Simulation summary

| Compound | Symmetry | System | Method | Remark | Result |
|---|---|---|---|---|---|
| strontium lanthanum palladium arsenide Sr3LaPd4As4 | C2/m, no. 12 | - | r2SCAN | - | bulk modulus 78 GPa |
| V6MoFe | P4/mmm | neutral V vacancy (site 1 of 3), 32-atom cell, from the pure elements | HSE06 | doubtful: it includes the strain energy of another functional's geometry | formation energy 2.10 eV |
| tin silicide SnSi5 | P3m1, no. 156 | Ge incorporated on the Si sublattice (site 5 of 10), 1 of 30 replaced | LAK | - | density of states within about 0.4 eV of the Fermi level 0.058 states/eV per atom |
| intermetallic TiNb14Al | P4/mmm, no. 123 | - | r²SCAN+SOC | - | density of states within about 0.4 eV of the Fermi level 1.182 states/eV per atom |
| Cu5Sb | C2/m | (010) surface, 3.7 Å film | PBEsol | - | work function 4.32 eV |
| intermetallic Pd9GaSn2 | I4mm, no. 107 | neutral missing Sn atom (site 2 of 2), 24 atoms/cell | PBEsol | - | density of states within about 0.4 eV of the Fermi level 0.711 states/eV per atom |
| tantalum niobium molybdenum carbide Ta2Nb4MoC7 | R-3m, no. 166 | - | r²SCAN+D3(BJ) | - | density of states within about 0.4 eV of the Fermi level 0.379 states/eV per atom |
| Zn3CdSeS2Te | Imm2, no. 44 | - | r2SCAN | - | mean electron effective mass 0.15 m_e |
| magnesium scandium tantalum oxide MgScTaO5 | Amm2, no. 38 | F incorporated on the O sublattice (site 2 of 6), 1 of 30 replaced | r2SCAN | - | substitution energy 1.78 eV |
| Ru3PtAl4 | Pmmm | Ge substituting for Al (next to 6 Al, 2 Pt and 6 Ru), 1 in 16 | optB88-vdW | - | density of states within about 0.4 eV of the Fermi level 0.456 states/eV per atom |
| Pd5Au7 | C2/m | (100) surface, 12.8 Å film | rev-vdW-DF2 | doubtful: it includes the strain energy of another functional's geometry | surface energy 1.55 J/m2 |
| magnesium lanthanum antimonide Mg8LaSb6 | R-3, no. 148 | (10-11) face, thickness t = 13.3 Å | HSE06 | - | work function 3.84 eV |